Computed values

* tetragonal rutile SnO2, substitutional N on the O site (N(O)), total spin moment of 2 μB in the +1 charge state and 1 μB in the 0 charge state: r2SCAN (remark: one charge is never the lowest (negative U); one charge would lose its carrier to a band; such values missed their lab check) reorganisation energy λ for q = 0, starting at the q = +1 equilibrium geometry 0.79 eV
* m-ZrO2, interstitial C atom (C(i)), μ_tot(q = +4) = 0 μB, μ_tot(q = +3) = 1 μB, q = +4 in a metastable atomic configuration: DD-r²SCAN (remark: one charge is never the lowest (negative U); such values missed their lab check) reorganisation energy λ for q = +4, starting at the q = +3 equilibrium geometry 2.28 eV, Huang–Rhys factor on the q = +4 potential energy surface, starting from the q = +3 structure 45, ħΩ (charge +4, +4/+3 configuration coordinate) 48 meV, reorganisation energy λ for q = +3, starting at the q = +4 equilibrium geometry 1.92 eV, Huang–Rhys factor on the q = +3 potential energy surface, starting from the q = +4 structure 33, ħΩ (charge +3, +4/+3 configuration coordinate) 56 meV
* bixbyite In2O3 (Ia-3), substitutional Co on the In site (Co(In)), In site, CN = 6 (O), d_avg = 2.18 Å, M = 3 μB (q = +1), 4 μB (q = 0), metastable at q = +1: r2SCAN (remark: a lower electronic state was found; the spin is unsure; such values missed their lab check) reorganisation energy λ for q = +1, starting at the q = 0 equilibrium geometry 0.71 eV, Huang–Rhys factor on the q = +1 potential energy surface, starting from the q = 0 structure 17, ħΩ (charge +1, +1/0 configuration coordinate) 35 meV, reorganisation energy λ for q = 0, starting at the q = +1 equilibrium geometry 0.97 eV, Huang–Rhys factor on the q = 0 potential energy surface, starting from the q = +1 structure 32, ħΩ (charge 0, +1/0 configuration coordinate) 26 meV
* cubic Sc2O3, interstitial H atom (H(i)), total spin moment of 0 μB in the +1 charge state and 1 μB in the 0 charge state: r2SCAN (remark: one charge is never the lowest (negative U); such values missed their lab check) reorganisation energy λ for q = +1, starting at the q = 0 equilibrium geometry 4.46 eV
* C (Fd-3m), vacancy of C next to a vacancy of C, net spin 1 μB at charge -1 and 0 μB at charge -2: HISS (remark: the spin is unsure; may be a broken-symmetry spin state; such values missed their lab check) reorganisation energy λ for q = -1, starting at the q = -2 equilibrium geometry 0.11 eV, Huang–Rhys factor on the q = -1 potential energy surface, starting from the q = -2 structure 1.3, ħΩ (charge -1, -1/-2 configuration coordinate) 86 meV, reorganisation energy λ for q = -2, starting at the q = -1 equilibrium geometry 0.10 eV, Huang–Rhys factor on the q = -2 potential energy surface, starting from the q = -1 structure 1.2, ħΩ (charge -2, -1/-2 configuration coordinate) 83 meV
* wurtzite GaN, vacancy–F defect pair (V(Ga)–F(i)), total spin moment of 1 μB in the +1 charge state and 2 μB in the 0 charge state: HSE06 (remark: the spin is unsure; may be a broken-symmetry spin state; the same atoms are lower as another defect; such values missed their lab check) reorganisation energy λ for q = +1, starting at the q = 0 equilibrium geometry 0.64 eV, Huang–Rhys factor on the q = +1 potential energy surface, starting from the q = 0 structure 17, ħΩ (charge +1, +1/0 configuration coordinate) 32 meV, reorganisation energy λ for q = 0, starting at the q = +1 equilibrium geometry 0.48 eV, Huang–Rhys factor on the q = 0 potential energy surface, starting from the q = +1 structure 12, ħΩ (charge 0, +1/0 configuration coordinate) 32 meV
* α-quartz SiO2, Al–H defect pair (Al(Si)–H(i)), total spin moment of 0 μB in the 0 charge state and 1 μB in the -1 charge state: HSE06 (remark: one charge is never the lowest (negative U); from an extrapolated curve; such values missed their lab check) reorganisation energy λ for q = -1, starting at the q = 0 equilibrium geometry 3.27 eV
* diamond cubic Si (Fd-3m), Ge–Si defect pair (Ge(Si)–Si(i)), total spin moment of 0 μB in the +2 charge state and 1 μB in the +1 charge state: r2SCAN (remark: one charge is never the lowest (negative U); from an extrapolated curve; such values missed their lab check) reorganisation energy λ for q = +1, starting at the q = +2 equilibrium geometry 0.17 eV, Huang–Rhys factor on the q = +1 potential energy surface, starting from the q = +2 structure 9.6
* 4H-SiC, S–vacancy defect pair (S(C)–V(Si)), on a hexagonal C lattice site and a quasi-cubic Si lattice site, total spin moment 1 μB in the -1 charge state and 0 μB in the -2 charge state: HSE06 (remark: such values missed their lab check) reorganisation energy λ for q = -1, starting at the q = -2 equilibrium geometry 0.37 eV, Huang–Rhys factor on the q = -1 potential energy surface, starting from the q = -2 structure 5.2, ħΩ (charge -1, -1/-2 configuration coordinate) 62 meV, reorganisation energy λ for q = -2, starting at the q = -1 equilibrium geometry 0.41 eV, Huang–Rhys factor on the q = -2 potential energy surface, starting from the q = -1 structure 5.6, ħΩ (charge -2, -1/-2 configuration coordinate) 66 meV
* anatase (TiO2), Ti vacancy (V(Ti)), μ_tot(q = -2) = 0 μB, μ_tot(q = -3) = 1 μB, q = -2 in a metastable atomic configuration: HISS (remark: one charge is never the lowest (negative U); a lower electronic state was found; from an extrapolated curve; such values missed their lab check) reorganisation energy λ for q = -3, starting at the q = -2 equilibrium geometry 4.95 eV
* wurtzite AlN (P63mc), Tc on Al's site, net spin 2 μB at charge +2 and 1 μB at charge +1: DD-r²SCAN (remark: such values missed their lab check) reorganisation energy λ for q = +2, starting at the q = +1 equilibrium geometry 0.73 eV, Huang–Rhys factor on the q = +2 potential energy surface, starting from the q = +1 structure 14, ħΩ (charge +2, +2/+1 configuration coordinate) 44 meV, reorganisation energy λ for q = +1, starting at the q = +2 equilibrium geometry 0.73 eV, Huang–Rhys factor on the q = +1 potential energy surface, starting from the q = +2 structure 14, ħΩ (charge +1, +2/+1 configuration coordinate) 43 meV
* monoclinic HfO2 (P21/c), Y on Hf's site next to a vacancy of O, on the O site with 3 Hf neighbours at a mean 2.08 Å, net spin 1 μB at charge 0 and 0 μB at charge -1: r2SCAN (remark: such values missed their lab check) reorganisation energy λ for q = 0, starting at the q = -1 equilibrium geometry 0.89 eV, Huang–Rhys factor on the q = 0 potential energy surface, starting from the q = -1 structure 25, ħΩ (charge 0, 0/-1 configuration coordinate) 27 meV, reorganisation energy λ for q = -1, starting at the q = 0 equilibrium geometry 0.83 eV, Huang–Rhys factor on the q = -1 potential energy surface, starting from the q = 0 structure 24, ħΩ (charge -1, 0/-1 configuration coordinate) 26 meV
* zincite (ZnO), Mg–vacancy defect pair (Mg(Zn)–V(O)), total spin moment of 0 μB in the +2 charge state and 1 μB in the +1 charge state: DD-r²SCAN (remark: one charge is never the lowest (negative U); the pair isn't bound at some charges; from an extrapolated curve; such values missed their lab check) reorganisation energy λ for q = +1, starting at the q = +2 equilibrium geometry 1.07 eV, Huang–Rhys factor on the q = +1 potential energy surface, starting from the q = +2 structure 56
* MgO (Fm-3m), interstitial O, net spin 0 μB at charge 0 and 1 μB at charge -1: HISS (remark: a lower electronic state was found; one charge is never the lowest (negative U); from an extrapolated curve; such values missed their lab check) reorganisation energy λ for q = -1, starting at the q = 0 equilibrium geometry 4.53 eV, Huang–Rhys factor on the q = -1 potential energy surface, starting from the q = 0 structure 58
* β-Ga2O3 (C2/m), Zr–vacancy defect pair (Zr(Ga)–V(Ga)), 4-fold O-coordinated Ga site (mean distance 1.84 Å) and 4-fold O-coordinated Ga site (mean distance 1.84 Å), total magnetic moment 1 μB for q = +1 and 2 μB for q = 0, metastable configuration for q = +1: HISS (remark: it has rearranged away from the named sites; one charge is never the lowest (negative U); may be a broken-symmetry spin state; its two charges lie on unlike sites; from an extrapolated curve; such values missed their lab check) reorganisation energy λ for q = +1, starting at the q = 0 equilibrium geometry 1.35 eV, Huang–Rhys factor on the q = +1 potential energy surface, starting from the q = 0 structure 39
* beta-Si3N4, substitutional Tc on the Si site (Tc(Si)), μ_tot(q = -2) = 1 μB, μ_tot(q = -3) = 0 μB, q = -3 in a metastable atomic configuration: DD-r²SCAN (remark: one charge is never the lowest (negative U); a lower electronic state was found; such values missed their lab check) reorganisation energy λ for q = -2, starting at the q = -3 equilibrium geometry 1.01 eV, Huang–Rhys factor on the q = -2 potential energy surface, starting from the q = -3 structure 37, ħΩ (charge -2, -2/-3 configuration coordinate) 23 meV, reorganisation energy λ for q = -3, starting at the q = -2 equilibrium geometry 1.03 eV, Huang–Rhys factor on the q = -3 potential energy surface, starting from the q = -2 structure 30, ħΩ (charge -3, -2/-3 configuration coordinate) 29 meV